| Compound | Symmetry | System | Method | Remark | Result |
|---|---|---|---|---|---|
| V1.75Fe0.25O3 | C2/c | random alloy | r2SCAN+U | - | mean abs. μ_spin in V spheres 1.45 μB; mean abs. μ_spin in Fe spheres 3.87 μB; mean abs. μ_spin in O spheres 0.05 μB |
| Gd0.75Y0.25VO3 | No. 62 | chemically disordered alloy | r2SCAN+U | - | mean abs. μ_spin in Gd spheres 6.84 μB; mean abs. μ_spin in V spheres 1.52 μB |
| YV0.25Al0.75O3 | No. 62 | chemically disordered alloy | r2SCAN+U | - | mean abs. μ_spin in V spheres 1.48 μB |
| Sr6YMn0.5Sc0.5(BO3)6 | No. 2 | chemically disordered alloy | r2SCAN+U | - | mean abs. μ_spin in Mn spheres 3.40 μB |
| LaTi0.5Sc0.5O3 | No. 62 | chemically disordered alloy | r2SCAN+U | - | mean abs. μ_spin in Ti spheres 0.66 μB |
| LaV0.75Ti0.25O3 | No. 62 | chemically disordered alloy | r2SCAN+U | - | mean abs. μ_spin in Ti spheres 0.07 μB; mean abs. μ_spin in V spheres 1.66 μB |
| LuV0.25Cr0.75O3 | Pnma | random alloy | r2SCAN+U | - | mean abs. μ_spin in Cr spheres 2.38 μB; mean abs. μ_spin in V spheres 1.47 μB |
| GdV0.625Ga0.375O3 | Pnma | random alloy | r2SCAN+U | - | mean abs. μ_spin in Gd spheres 6.85 μB; mean abs. μ_spin in V spheres 1.50 μB |
| LaRuPt | No. 227 | chemically disordered alloy | DFT-r2SCAN | - | mean abs. μ_spin in Ru spheres 0.24 μB |
| Cu2Hg0.75Co0.25SnS4 | No. 121 | chemically disordered alloy | DFT-r2SCAN | - | mean abs. μ_spin in Co spheres 2.28 μB |
| LaNi0.5Fe0.5O3 | R-3c | random alloy | r2SCAN+U | The cell didn't keep the structure that is given, since the atoms of one kind of site moved 0.15 Å together, so its values are those of a distorted form; One of its two starts of the spins gave no result, and may have been far lower, so its energies are only upper limits | mean abs. μ_spin in Fe spheres 3.80 μB; mean abs. μ_spin in Ni spheres 1.40 μB; mean abs. μ_spin in O spheres 0.08 μB |
| Ni2Ge0.75Fe0.25O4 | Fd-3m | random alloy | r2SCAN+U | - | mean abs. μ_spin in Ni spheres 1.61 μB; mean abs. μ_spin in Fe spheres 3.72 μB; mean abs. μ_spin in O spheres 0.10 μB |